* TiCrC (P-62m): r²SCAN (remark: metallic, and in good metals electrons carry most of the heat) K/μ 1.34, longitudinal wave speed cL 9.13 km s⁻¹, transverse elastic wave velocity vt 5.59 km s⁻¹, Debye velocity 6.17 km s⁻¹, Debye temp. 848 K, κL,min 2.4 W/mK
* PdTeO4 (Pbcn, orthorhombic): HSE06 theoretical minimum vertical gap between the valence and conduction bands 1.24 eV
* In2NpBr4Cl2 (C2/m, monoclinic): HSE06 theoretical minimum vertical gap between the valence and conduction bands 2.41 eV
* SrAg (Cmcm, orthorhombic): r²SCAN (remark: metallic, and in good metals electrons carry most of the heat) K/μ 2.07, longitudinal wave speed cL 3.11 km s⁻¹, transverse elastic wave velocity vt 1.69 km s⁻¹, Debye velocity 1.88 km s⁻¹, Debye temp. 177 K, κL,min 0.36 W/mK
* HfNiCuZn (F-43m, cubic): r²SCAN NN Hf–Cu separation 2.63 angstrom, NN Hf–Ni separation 2.63 angstrom, NN Ni–Zn separation 2.63 angstrom
* Cu6NbVTe8 (P-42m, tetragonal): r2SCAN+rVV10 elastic modulus c11 68.6 GPa, elastic modulus c12 22.3 GPa, elastic modulus c13 22.3 GPa, elastic modulus c33 68.4 GPa, elastic modulus c44 24.1 GPa, elastic modulus c66 24.2 GPa
* Pd5Sb2Te2 (C2/m): r²SCAN Vzz at the Sb nucleus 6.04 ×10²¹ V/m², EFG asymmetry parameter η at the Sb site 0.40, size of the Sb NMR quadrupolar coupling CQ 79.3 MHz, highest nuclear quadrupole resonance frequency of antimony 23.1 MHz, Vzz at the Te nucleus -11.8 ×10²¹ V/m², EFG asymmetry parameter η at the Te site 0.70
* TiCoNiPt (Pmmm): r²SCAN 5d-projected electron count per Pt site in the occupied bands 8.9, centroid of the occupied Pt 5d PDOS (EF = 0) -4.61 eV